First-principles data

We ran r²SCAN on CaB<sub>2</sub>C<sub>2</sub> (I4/mcm, No. 140) and found that its B quadrupolar coupling constant C<sub>Q</sub> (absolute value) is 2.61 MHz, its highest-frequency B NQR line is 1.31 MHz, its V<sub>zz</sub>(C) is 2.49 ×10²¹ V/m² and its EFG asymmetry parameter η at the C site is 0.05.

We ran r²SCAN on Eu<sub>3</sub>(BO<sub>3</sub>)<sub>2</sub>F<sub>3</sub> (C2/c, No. 15) and found that its m<sub>e</sub>* at 4° from a is 34 m_e.

When Rb<sub>2</sub>NdBiS<sub>4</sub> (P2/m, No. 10) is calculated with r2SCAN+rVV10 shifted to the HSE06 gap, the principal refractive index at 589 nm (axis nearly normal to the ab plane) is 2.44, the RI at 589 nm (vibration direction 3° from a) is 2.68 and the n (E ∥ b, λ = 589 nm) is 2.71.

We ran r²SCAN on Rh4PdBe5 (P4/mmm) and found that its spectral width of the indefinite-permittivity range is 0.00 eV and its mean imaginary dielectric constant ε₂ due to interband transitions at wavelengths of 800 to 2500 nm is 24.

When La<sub>6</sub>NSe<sub>3</sub>S<sub>2</sub> (C2/m, No. 12) is calculated with r2SCAN+rVV10, the plasma frequency is 2.87 eV, the rms band velocity at the Fermi level is 4.33 ×10⁵ m/s, the ρλ is 27.3 ×10⁻¹⁶ Ω m², the min. plasma freq. is 2.25 eV, the max. plasma freq. is 3.14 eV and the figure of merit ρλ along the optimal transport axis is 23.7 ×10⁻¹⁶ Ω m².

When Y<sub>2</sub>Pd<sub>4</sub>AlSn<sub>3</sub> (P-4m2, No. 115) is calculated with r²SCAN, the Y-4d N(E<sub>F</sub>) per eV per Y atom is 0.79, the Pd-4d N(E<sub>F</sub>) per eV per Pd atom is 0.25, the Al-3p N(E<sub>F</sub>) per eV per Al atom is 0.36, the Sn-5s N(E<sub>F</sub>) per eV per Sn atom is 0.029 and the Sn-5p N(E<sub>F</sub>) per eV per Sn atom is 0.43.

We ran r2SCAN with spin–orbit coupling on SiSe2 (I-42d) and found that its VB spin splitting is 24 meV, its k-linear spin-splitting coefficient of the valence band is 0.33 eV Å and its magnitude of the conduction-band spin splitting is 6 meV.

When Co<sub>2</sub>NiPtAl<sub>4</sub> (R-3m, No. 166) is calculated with r²SCAN, the elastic modulus c<sub>11</sub> is 332 GPa, the elastic modulus c<sub>12</sub> is 108 GPa, the elastic modulus c<sub>13</sub> is 90.5 GPa, the elastic modulus c<sub>33</sub> is 351 GPa, the elastic modulus c<sub>44</sub> is 90.7 GPa and the elastic modulus c<sub>14</sub> is -31.5 GPa.

We ran r²SCAN on Hg<sub>2</sub>ZnO<sub>3</sub> (Cmc2<sub>1</sub>, No. 36) and found that its volume-normalised absorption cross-section of a small spherical particle in water over 400–700 nm is 11 μm²/μm³ and its volume-normalised absorption cross-section of a small spherical particle in water over 700–1350 nm is 6.1 μm²/μm³.

We ran r2SCAN+rVV10 on Rb<sub>2</sub>AgSbS<sub>4</sub> (P2<sub>1</sub>/c, No. 14) and found that its calculated minimum direct band gap is 1.85 eV and its calculated E<sub>g</sub>^SOC is 1.85 eV.

When Zr2SiAsSe2 (P-4m2) is calculated with r2SCAN+rVV10, the R(450 nm) is 45 %, the R(550 nm) is 44 %, the R(633 nm) is 43 % and the R(650 nm) is 44 %.

When Sc<sub>6</sub>MnZn<sub>5</sub> (Immm, No. 71) is calculated with r²SCAN, the fractional change in magnetic moment per fractional change in volume is 0.35 and the bulk modulus B is 77.3 GPa.

We ran r2SCAN+rVV10 on C10H10BrClN2OS (P-1) and found that its S quadrupolar coupling constant C<sub>Q</sub> (absolute value) is 34.1 MHz, its highest-frequency S NQR line is 18.8 MHz, its V<sub>zz</sub>(Br) is 73.8 ×10²¹ V/m², its EFG asymmetry parameter η at the Br site is 0.07, its Br quadrupolar coupling constant C<sub>Q</sub> (absolute value) is 551 MHz and its highest-frequency Br NQR line is 276 MHz.

We ran r2SCAN+rVV10 on C<sub>9</sub>H<sub>6</sub>F<sub>3</sub>NOS (P2<sub>1</sub>, No. 4) and found that its band-gap shift per unit pressure is -138 meV/GPa, its calculated dE_g/d ln V is 1.55 eV, its calculated derivative of the smallest direct gap with respect to ln V is 1.52 eV and its bulk modulus B is 11.2 GPa.

We ran r2SCAN+rVV10 on RbSrBiCl<sub>6</sub> (P-31c, No. 163) and found that its density of states effective mass for electrons is 4.8 m_e, its CB effective density of states at 300 K is 2.7e+20 per cm³, its CB1–CB2 separation is 0.00 eV, its hole effective mass m<sub>p</sub>* is 25 m_e, its density-of-states mass m<sub>d</sub>* for holes is 18 m_e and its VB effective density of states at 300 K is 1.9e+21 per cm³.

We ran r²SCAN on ZrVZn<sub>4</sub> (F-43m, No. 216) and found that its Zr-4d N(E<sub>F</sub>) per eV per Zr atom is 0.65, its V-3d N(E<sub>F</sub>) per eV per V atom is 0.86 and its Zn-3d N(E<sub>F</sub>) per eV per Zn atom is 0.010.